1. HgGeF₆ in R-3, S-for-F substitution, on 1 of 24 sublattice sites: r²SCAN+D3(BJ) net spin moment of the cell 1 μB, largest spin moment on one atom 0.665 μB
2. wurtzite ZnS in P63mc, Cr substituting for Zn, 12.5% Cr: optB88-vdW net spin moment of the cell 4 μB, largest spin moment on one atom 3.752 μB
3. BiSb₃Se₄Te₂, P-for-Te substitution (next to 1 Bi and 5 Sb) in a sheet, on 1 of 4 sublattice sites: DFT (r2SCAN) (remark: doubtful) net spin moment of the cell 0.333 μB, largest spin moment on one atom 0.053 μB
4. CrPO₅, S-for-P substitution in a sheet, on 1 of 4 sublattice sites: HSE12s net spin moment of the cell 5 μB
5. Ir2HgO6 in P-31m, neutral Ir vacancy, 27-atom cell: DFT (r2SCAN) (remark: doubtful: two programs disagree under PBEsol) net spin moment of the cell 1.724 μB
6. Ba₂YInSe₅ (barium yttrium indium selenide) in P2₁, Bi-for-Se substitution (next to 1 Y), on 1 of 20 sublattice sites: DFT (r2SCAN) net spin moment of the cell 1 μB, largest spin moment on one atom 0.406 μB
7. delafossite YCuO₂ in R-3m, Nb-for-Cu substitution, Nb doping level: 25%: hybrid DFT (HSE06) net spin moment of the cell 2 μB
8. X1-La₂SiO₅, Bi-for-Si substitution, on 1 of 4 sublattice sites: Hartree-Fock net spin moment of the cell 1 μB, largest spin moment on one atom 0.666 μB
9. 15R-SiC in R3m, Pt-for-Si substitution (site 4 of 5), on 1 of 35 sublattice sites: TASK net spin moment of the cell 2 μB, largest spin moment on one atom 0.632 μB
10. AgAlS2 in P3m1, Zr substituting for Ag, 1 in 9: DFT (LDA) net spin moment of the cell 0.980 μB, largest spin moment on one atom 0.466 μB
11. Ba2SrTeO6 in R-3, Ag substituting for Sr, 1 in 4: DFT-PBEsol net spin moment of the cell 1 μB, largest spin moment on one atom 0.344 μB
12. ScNbO4 in C2/m, Cd substituting for Sc, 1 in 6: DFT (r2SCAN) net spin moment of the cell 1 μB, largest spin moment on one atom 0.221 μB
13. Be₂La₂O₅ (beryllium lanthanum oxide) in C2/c, P-for-O substitution (site 3 of 4), on 1 of 20 sublattice sites: DFT-PBEsol net spin moment of the cell 1 μB, largest spin moment on one atom 0.301 μB
14. CuI2O6 in P21/m, neutral Cu interstitial, 36-atom cell: mBEEF net spin moment of the cell 3 μB, largest spin moment on one atom 0.580 μB
15. In4NAs3 in P-4m2, neutral N interstitial, 32-atom cell: BEEF-vdW net spin moment of the cell 0.917 μB, largest spin moment on one atom 0.230 μB
16. Si, Mo on a lattice site, on 1 of 54 sublattice sites: DFT (r2SCAN) net spin moment of the cell 2 μB
17. hexagonal InGaO₃, Ir-for-Ga substitution, on 1 of 6 sublattice sites: MS1 (remark: doubtful: the moment doesn't fit the electron count, so bands are partly filled on this k-mesh) net spin moment of the cell 1.501 μB, largest spin moment on one atom 1.006 μB
18. rhombohedral KNbO3 in R3m, Co substituting for Nb, 1 in 7: DFT (r2SCAN) net spin moment of the cell 4 μB, largest spin moment on one atom 2.529 μB
19. KBr₃ (potassium bromide) in R-3m, neutral Br vacancy defect (2-fold site), 32 atoms per supercell: DFT (LDA) (remark: doubtful: the moment doesn't fit the electron count, so bands are partly filled on this k-mesh) net spin moment of the cell 0.871 μB, largest spin moment on one atom 0.273 μB
20. TiSiO₄ in P6₃mc, neutral Ti vacancy defect, 36 atoms per supercell: DFT (r2SCAN) net spin moment of the cell 4 μB, largest spin moment on one atom 0.721 μB
21. Ba₂PrSbO₆ in R-3, neutral Pr vacancy defect, 40 atoms per supercell: PBEsol+SOC (remark: doubtful) net spin moment of the cell 2.869 μB, largest spin moment on one atom 1.055 μB, largest orbital moment on one atom, in size 0.591 μB
22. VMoF₆ (vanadium molybdenum fluoride) in R-3, neutral Mo-on-vanadium antisite, 32 atoms per supercell: DFT-PBEsol (remark: doubtful: two programs disagree under PBEsol) net spin moment of the cell 21 μB
23. epsilon-FeSi in P2₁3, vanadium-for-Si substitution, on 1 of 16 sublattice sites: DFT (r2SCAN) (remark: doubtful: the moment doesn't fit the electron count, so bands are partly filled on this k-mesh) net spin moment of the cell 15.85 μB, largest spin moment on one atom 1.877 μB
24. InAl₅As₆ (indium aluminum arsenide) in P1, neutral Al-on-As antisite (site 3 of 3), 36 atoms per supercell: DFT-PBEsol (remark: doubtful: the moment doesn't fit the electron count, so bands are partly filled on this k-mesh) net spin moment of the cell 1.003 μB, largest spin moment on one atom 0.143 μB
25. Rb₂GeCl₄Br₂ in I4/mmm, Te-for-Cl substitution, on 1 of 16 sublattice sites: DFT-PBEsol net spin moment of the cell 1 μB, largest spin moment on one atom 0.404 μB
26. CaPS₃, neutral Ca vacancy defect in a sheet, 40 atoms per supercell: DFT (LDA) net spin moment of the cell 2 μB, largest spin moment on one atom 0.337 μB
27. wurtzite-derived Zn₃MoN₄, C-for-N substitution (site 2 of 3), on 1 of 16 sublattice sites: vdW-DF-cx net spin moment of the cell 0.960 μB, largest spin moment on one atom 0.356 μB
28. H₂Cu₃O₂F₄ in P2₁/c, neutral Cu vacancy defect (site 2 of 2), 44 atoms per supercell: DFT-PBEsol (remark: not the ground state; doubtful: the moment doesn't fit the electron count, so bands are partly filled on this k-mesh) net spin moment of the cell 8.643 μB, largest spin moment on one atom 0.928 μB
29. LiLuC2O6 in R-3, Ba substituting for Lu, 1 in 4: DFT (r2SCAN) net spin moment of the cell 1 μB, largest spin moment on one atom 0.043 μB
30. ordered In₀.₅Ga₀.₅P in R3m, neutral P-on-In antisite (site 1 of 4), 48 atoms per supercell: GAM net spin moment of the cell 0.000 μB, largest spin moment on one atom 0.000 μB
31. chalcopyrite MgSiAs₂, Ag-for-Si substitution, on 1 of 16 sublattice sites: vdW-DF2 (remark: doubtful: the moment doesn't fit the electron count, so bands are partly filled on this k-mesh) net spin moment of the cell 2.74 μB, largest spin moment on one atom 0.215 μB
32. α-Zn₃BPO₇, Fe-for-Zn substitution (site 1 of 3), on 1 of 12 sublattice sites: r²SCAN+rVV10 net spin moment of the cell 4 μB, largest spin moment on one atom 3.494 μB